PBE+D3(BJ) predicts that HfZrTaVTe8 (P2/m) (remark: doubtful: the cell and its end members may not have kept one structure) has an E_mix (ref. HfZrTa2Te8 and HfZrV2Te8, both P2/m) of -5.149 meV/atom.